DFT results

With rev-vdW-DF2, we obtain for Al-terminated γ-TiAl(110) with one Ti atom replaced by N at a depth of 4.2 Å (indexed on the four-atom unit cell, N moves off-site on relaxation) (remark: this method missed its lab check on pure metals) a substitution energy of N for Ti (N referenced to gas-phase NH$_3$ minus 3/2 H$_2$, Ti to solid Ti) of 0.35 eV.
With LAK on r2SCAN geometries, we obtain for an O atom (bonded to 2 Ga and 1 Zn; 2.86 Å from the defect) at an O vacancy (charge 0; the missing O was bonded to 1 In, 1 Ga and 2 Zn; nearest metals Ga at 1.6 Å, Zn at 1.9 Å, Zn at 2.5 Å, In at 2.5 Å and Ga at 3.5 Å) in amorphous InGaZnO$_4$ quenched at 3 K/ps (remark: such values missed their lab check; a learned potential made the glass) a ¹⁷O quadrupolar coupling constant C_Q of 3.76 MHz.